Computed values

formula  space group  functional  remark  volume per atom [Å^3/atom]
SnPbSi6C4Ge4  Amm2  MACE-MPA-0 (machine-learned potential)  doubtful: it relaxed to a cell whose proportions differ from the given one's by over 8%  17.0
CoRuP2  P21/m  r²SCAN  -  12.5